First-principles data

aqueous-phase Si–F bond breaking induced by the OH⁻ ion in Si(SiH₃)₃–F (model cluster for halogen-etched silicon), 6 further explicit waters, etchant at 1 mol/L, associative path / PBE0-D3(BJ)/SMD//B3LYP-D4 (remark: this method missed its lab check) / G(reactant complex) − G(separated reactants) at 25 °C: 26.4 kJ/mol / G(adduct intermediate) − G(separated reactants) at 25 °C: -5.7 kJ/mol / G_rel(TS2) at 25 °C (Si–F bond rupture, isolated reactants = 0): -6.4 kJ/mol / G_rel of the product complex (25 °C, reference: infinitely separated reactants): -34.8 kJ/mol
aqueous cleavage of the Si-O bond of Si(OH)-O at a corner of the prism Si6O9, on the edge between its two triangles, whose other corners bear H (a cluster model of SiO2) by OH⁻, 3 further explicit waters, etchant at 1 mol/L, associative path / ωB97M-V/C-PCM//B3LYP-D4 (remark: this method missed its lab check) / G(reactant complex) − G(separated reactants) at 25 °C: -29.7 kJ/mol / Gibbs free energy difference ΔG at 25 °C of transition state 1 (Si-O formation accompanied by H transfer) with respect to the sum of the isolated reactants: 34.0 kJ/mol / G(adduct intermediate) − G(separated reactants) at 25 °C: -14.2 kJ/mol / G_rel(TS2) at 25 °C (Si–O bond rupture, isolated reactants = 0): 19.4 kJ/mol / G_rel of the product complex (25 °C, reference: infinitely separated reactants): -37.7 kJ/mol
aqueous cleavage of the B-O bond of B(OH)2-OSi(OH)3 (a cluster model of borosilicate glass) by HO2⁻ (keeping its O-O bond), 3 further explicit waters, etchant at 1 mol/L, associative path / PBE0-D3(BJ)/SMD//B3LYP-D4 (remark: this method missed its lab check) / G(reactant complex) − G(separated reactants) at 25 °C: -20.2 kJ/mol / Gibbs free energy change at 25 °C from the separated reactants to transition state 1 (B-O bond-forming step): 6.6 kJ/mol / G(adduct intermediate) − G(separated reactants) at 25 °C: -34.9 kJ/mol / G_rel(TS2) at 25 °C (B–O bond rupture, isolated reactants = 0): 14.7 kJ/mol / G_rel of the product complex (25 °C, reference: infinitely separated reactants): -7.7 kJ/mol
In-As bond breaking by HF₂⁻(aq) in InAs modeled as an In(OH)₂(H₂O)-AsH₂ cluster, 3 further explicit waters, etchant at 1 mol/L, a path on which the metal first binds the new group / LC-ωPBE-D3(BJ)/SMD//B3LYP-D4 (remark: this method missed its lab check; includes the metal's uptake of water; the metal may hold too few waters) / G(reactant complex) − G(separated reactants) at 25 °C: -11.0 kJ/mol / Gibbs free energy change at 25 °C from the separated reactants to transition state 1 (In-F bond-forming step): 10.7 kJ/mol / ΔG(INT1) at 25 °C relative to separated reactants (scissile bond intact, incoming non-water ligand coordinated to the metal): -14.2 kJ/mol / free energy of the hydrogen-transfer transition state TS2 with respect to the isolated reactants at 25 °C: 49.4 kJ/mol / G(INT2) − G(separated reactants) at 25 °C (bond intact, new non-aqua ligand on the metal): 14.6 kJ/mol / Gibbs free energy of TS3 (In-F bond formation) relative to the separated reactants at 25 °C: 40.9 kJ/mol
aqueous Ga-O scission with F⁻ as the etching species (Ga(OH)F(H₂O)-OGa(OH)₂(H₂O) cluster for Ga₂O₃), 3 further explicit waters, etchant at 1 mol/L, a path on which the metal first binds the new group / PBE0-D3(BJ)/SMD//B3LYP-D4 (remark: this method missed its lab check; includes the metal's uptake of water; the metal may hold too few waters; forms with a further bridge, which can be much lower, were left out) / G(reactant complex) − G(separated reactants) at 25 °C: -8.7 kJ/mol / Gibbs free energy difference ΔG at 25 °C of transition state 1 (Ga-F formation accompanied by H transfer) with respect to the sum of the isolated reactants: 1.3 kJ/mol / ΔG of the intermediate vs. separated reactants (bond intact, new ligand other than H2O on the metal, 25 °C): -15.2 kJ/mol / G_rel(TS2) at 25 °C (Ga–O bond rupture, isolated reactants = 0): 4.6 kJ/mol / G_rel of the product complex (25 °C, reference: infinitely separated reactants): -14.0 kJ/mol
Ge-Si bond breaking by OH⁻(aq) in SiGe modeled as a Ge(GeH₃)₂(OH)-SiH₃ cluster, 3 further explicit waters, etchant at 1 mol/L, associative path / PBE0-D3(BJ)/SMD//B3LYP-D4 (remark: this method missed its lab check) / G(reactant complex) − G(separated reactants) at 25 °C: 8.5 kJ/mol / Gibbs free energy difference ΔG at 25 °C of transition state 1 (Ge-O formation accompanied by H transfer) with respect to the sum of the isolated reactants: 35.6 kJ/mol / ΔG for forming the first intermediate, an adduct, from the separate reactants at 25 °C: 38.0 kJ/mol / G_rel(TS2) at 25 °C (Ge–Si bond rupture, isolated reactants = 0): 86.6 kJ/mol / second-intermediate free energy referenced to the free reactants (bond broken, entering group bonded to the centre, 25 °C): 80.1 kJ/mol / G_rel of the 3rd TS (H transfer, T = 25 °C, zero at separated reactants): 86.8 kJ/mol
solution-phase Ge–H scission by HF (germanium model cluster Ge(GeH₃)(OH)₂–H, water as solvent), 3 further explicit waters, etchant at 1 mol/L, associative path / PBE0-D3(BJ)/SMD//B3LYP-D4 (remark: this method missed its lab check) / G(reactant complex) − G(separated reactants) at 25 °C: 14.8 kJ/mol / G(adduct intermediate) − G(separated reactants) at 25 °C: 61.8 kJ/mol / Gibbs energy change from the separated reactants to transition state 2 (Ge–H bond scission accompanied by hydrogen transfer) at 25 °C: 110.5 kJ/mol / G_rel of the product complex (25 °C, reference: infinitely separated reactants): -8.3 kJ/mol
Al(OH)₂(H₂O)–OAl(OH)₂(H₂O) + H2O (aqueous Al–O cleavage, Al₂O₃ cluster model), 3 further explicit waters, in pure water, hydrolysis / r²SCAN-D4/SMD//B3LYP-D4 (remark: this method missed its lab check; includes the metal's uptake of water; the metal may hold too few waters; forms with a further bridge, which can be much lower, were left out) / G(reactant complex) − G(separated reactants) at 25 °C: -20.5 kJ/mol / activation free energy ΔG‡ for breaking the Al-O bond at 25 °C (referenced to infinitely separated reactants): 12.1 kJ/mol / G_rel of the product complex (25 °C, reference: infinitely separated reactants): -10.6 kJ/mol
wet-etch step in which HF in water breaks the Ge-Si bond of the SiGe cluster model GeH₂(OH)-SiH₃, 3 further explicit waters, etchant at 1 mol/L, direct path with no adduct / DLPNO-CCSD(T)/CBS//B3LYP-D4 plus ωB97M-V/SMD solvation (remark: this method missed its lab check) / G(reactant complex) − G(separated reactants) at 25 °C: 20.5 kJ/mol / Gibbs energy at 25 °C of the activated complex (formation of Ge–F, rupture of Ge–Si, 4 hydrogen transfers) taking the separated reactants as zero: 168.3 kJ/mol / G_rel of the product complex (25 °C, reference: infinitely separated reactants): -10.8 kJ/mol
the aqueous cleavage of the Si-Si bond of SiH2-SiH2 in the ring SiH2(SiH2)5 (a cluster model of amorphous silicon) by OH⁻, 3 further explicit waters, etchant at 1 mol/L, associative path / PBE0-D3(BJ)/SMD//B3LYP-D4 (remark: this method missed its lab check) / G(reactant complex) − G(separated reactants) at 25 °C: 30.1 kJ/mol / Gibbs free energy change at 25 °C from the separated reactants to transition state 1 (Si-O bond-forming step): 55.4 kJ/mol / ΔG for forming the first intermediate, an adduct, from the separate reactants at 25 °C: 33.4 kJ/mol / ΔG‡ of TS2 (Si–Si scission, 25 °C) measured from the separated reactants: 55.9 kJ/mol / second-intermediate free energy referenced to the free reactants (bond broken, entering group bonded to the centre, 25 °C): 34.1 kJ/mol / G_rel of the 3rd TS (H transfer, T = 25 °C, zero at separated reactants): 37.1 kJ/mol
aqueous cleavage of the Si-Si bond of Si(OSiH3)(SiH3)(OH)-SiH3 (a cluster model of silicon with oxygen) by water, 3 further explicit waters, in pure water, associative path / ωB97M-V/SMD//B3LYP-D4 (remark: this method missed its lab check) / G(reactant complex) − G(separated reactants) at 25 °C: 17.3 kJ/mol / ΔG for forming the first intermediate, an adduct, from the separate reactants at 25 °C: 84.3 kJ/mol / ΔG‡ of TS2 (Si–Si scission, 25 °C) measured from the separated reactants: 87.7 kJ/mol / second-intermediate free energy referenced to the free reactants (bond broken, entering group bonded to the centre, 25 °C): 70.6 kJ/mol / G_rel of the product complex (25 °C, reference: infinitely separated reactants): -101.7 kJ/mol
the aqueous cleavage of the Si-O bond of Si(CH3)3-OCH2CH3 by water, 3 further explicit waters, in pure water, direct path with no adduct / ωB97M-V/SMD//B3LYP-D4 (remark: this method missed its lab check) / G(reactant complex) − G(separated reactants) at 25 °C: 18.8 kJ/mol / free-energy barrier from the separated reactants for forming one Si–O bond and cleaving another Si–O bond with 4 hydrogen transfers at 25 °C: 144.8 kJ/mol / G_rel of the product complex (25 °C, reference: infinitely separated reactants): 14.2 kJ/mol
aqueous cleavage of the Si-Si bond of Si(BH3⁻)(SiH3)(OH)-SiH3 (a cluster model of silicon with boron) by F⁻, 3 further explicit waters, etchant at 1 mol/L, direct path with no adduct / ωB97M-V/C-PCM//B3LYP-D4 (remark: this method missed its lab check; continuum solvation is poor at so high a charge) / G(reactant complex) − G(separated reactants) at 25 °C: 26.7 kJ/mol / G_rel of the first TS (Si-F forming, Si-Si breaking) at 25 °C, referenced to the free reactants: 76.7 kJ/mol / Gibbs free energy of the intermediate (bond cleaved, new group on the central atom) relative to the separated reactants at 25 °C: 39.6 kJ/mol / free energy of the hydrogen-transfer transition state TS2 with respect to the isolated reactants at 25 °C: 52.3 kJ/mol / G_rel of the product complex (25 °C, reference: infinitely separated reactants): -36.9 kJ/mol
breaking of the Si–H bond in SiH₃-H by aqueous OH⁻, 3 further explicit waters, etchant at 1 mol/L, associative path / ωB97M-V/SMD//B3LYP-D4 (remark: this method missed its lab check) / G(reactant complex) − G(separated reactants) at 25 °C: 27.6 kJ/mol / Gibbs free energy change at 25 °C from the separated reactants to transition state 1 (Si-O bond-forming step): 51.2 kJ/mol / ΔG for forming the first intermediate, an adduct, from the separate reactants at 25 °C: 36.5 kJ/mol / G_rel(TS2) at 25 °C (Si–H bond rupture, isolated reactants = 0): 65.7 kJ/mol / second-intermediate free energy referenced to the free reactants (bond broken, entering group bonded to the centre, 25 °C): 45.2 kJ/mol / G_rel of the 3rd TS (H transfer, T = 25 °C, zero at separated reactants): 47.7 kJ/mol
the aqueous cleavage of the Mo-O bond of MoO2(OH)-OMoO2OH (a cluster model of MoO3) by HF2⁻, 3 further explicit waters, etchant at 1 mol/L, a path on which the metal first binds the new group / PBE0-D3(BJ)/SMD//B3LYP-D4 (remark: this method missed its lab check; includes the metal's uptake of water; the metal may hold too few waters; forms with a further bridge, which can be much lower, were left out) / G(reactant complex) − G(separated reactants) at 25 °C: -29.2 kJ/mol / Gibbs free energy difference ΔG at 25 °C of transition state 1 (Mo-F formation accompanied by H transfer) with respect to the sum of the isolated reactants: -8.1 kJ/mol / ΔG(INT1) at 25 °C relative to separated reactants (scissile bond intact, incoming non-water ligand coordinated to the metal): -26.5 kJ/mol / G_rel of the second TS (H transfer and Mo–F bond formation, 25 °C, zero at the isolated reactants): -16.0 kJ/mol / G(INT2) − G(separated reactants) at 25 °C (bond intact, new non-aqua ligand on the metal): -37.6 kJ/mol / G_rel of the product complex (25 °C, reference: infinitely separated reactants): -18.7 kJ/mol
reaction of OH⁻(aq) with the low-k SiOCH model cluster Si(CH₃)₂(OH)-OSiH₃ that cleaves the Si–O bond, 3 further explicit waters, etchant at 1 mol/L, associative path / DLPNO-CCSD(T)/CBS//B3LYP-D4 plus ωB97M-V/SMD solvation (remark: this method missed its lab check) / G(reactant complex) − G(separated reactants) at 25 °C: -5.1 kJ/mol / Gibbs free energy change at 25 °C from the separated reactants to transition state 1 (Si-O bond-forming step): 62.6 kJ/mol / G(adduct intermediate) − G(separated reactants) at 25 °C: 49.0 kJ/mol / G_rel(TS2) at 25 °C (Si–O bond rupture, isolated reactants = 0): 57.0 kJ/mol / G_rel of the product complex (25 °C, reference: infinitely separated reactants): -2.6 kJ/mol